DFT results

amorphous InGaZnO4 was studied in TASK (remark: a learned potential made the glass; not checked against measurements), where its electron effective mass (mean) equals 0.292 m0.

Within TASK, amorphous gallium-zinc oxide with a cation ratio of Ga:Zn = 1:5 (remark: a learned potential made the glass; not checked against measurements) is found to have an electron effective mass (mean) of 0.305 m0.

Within DFT (r2SCAN), amorphous indium-magnesium oxide with a cation ratio of In:Mg = 5:1 (remark: a learned potential made the glass; not checked against measurements) is found to have an electron effective mass (mean) of 0.211 m0, an electronic dielectric constant ε∞ of 4.36 and a density of 6.47 g/cm³.